VMoP2 (space group P-3m1)
functional: optB88-vdW
density of states within about 0.2 eV of the Fermi energy: 0.490 states/eV per atom
⟨v_F⟩: 3.575 10⁵ m/s